DFT results

According to HISS+SOC, Sr3LaY3O9 (R3) (on the lattice of Ba3LaY3O9) has a calculated band gap Eg of 5.5 eV.
At the DFT-HSE06 level, CO2 (C2) shows a calculated band gap Eg of 10.1 eV.
At the HISS level, monoclinic GePbS6Se2Zr2 (Cm) ((100) biaxial strain, ε = +1%) shows a calculated band gap Eg of 1.4 eV.
According to DFT-HSE06, cubic BeS4Zn3 (P-43m) (uniaxial strain ε = +1.6% along [001]) has a calculated band gap Eg of 4.0 eV.
According to DFT-HSE06, Heusler Co2MnSb has a calculated band gap Eg of 0.0 eV.
At the DFT-HSE06 level, orthorhombic C2TiW2 (Immm) (with the lattice vectors of TiNb2C2) shows a calculated band gap Eg of 0.0 eV.
At the DFT-PBEsol level, half-Heusler RuSbTa (uniaxial strain ε = +1.2% along [001]) shows a calculated band gap Eg of 0.6 eV.
At the r2SCAN+rVV10 level, LuNbO4 (C2/m) shows a calculated band gap Eg of 3.8 eV.
According to vdW-DF3-opt2, trigonal Al6GaInN8 (P3m1) has a calculated band gap Eg of 1.1 eV.
According to HSE06+D3(BJ), trigonal Hf2PtS5Se (P3m1) has a calculated band gap Eg of 1.0 eV.
At the DSH level, tetragonal Cs2I4Se (I4/mmm) shows a calculated band gap Eg of 3.7 eV.
At the DFT-HSE06 level, SnO2 (I-4) shows a calculated band gap Eg of 4.1 eV. Measurements on SnO2 (phase not stated) find a band gap of 3.5 eV (before swift heavy ion irradiation).